Simulation summary

cubic Sn3PbSe4 (Pm-3m) by GGA-PBE => energy of mixing from PbSe and SnSe in the Fm-3m structure 5.358 meV/atom